[transition-state theory on rev-vdW-DF2//r2SCAN+rVV10] amorphous SiO2 surface bearing 4.1 OH groups per nm², reaction O-H* + MoCl5 → O-MoCl4* + HCl at a full inhibitor layer of bis(dimethylamino)dimethylsilane (bound by SiMe2(NMe2)2 + H* → SiC4H12N* + C2H7N; 2.1 per nm²), cell footprint 1.45 nm², gas pressure set to 10 Pa (remark: not checked against measurements; one patch of a glass that a learned potential made; the slab has a lower form; with estimated vibrations): Arrhenius activation energy of the reaction from the adsorbed state (400 °C) = 1.26 eV, log10 of the rate constant of the reaction from the adsorbed state in s⁻¹ (400 °C) = 3.8, log10 of the reverse rate constant in s⁻¹ (400 °C) = 10.5, log10 of the reaction probability per collision (400 °C) = -8.3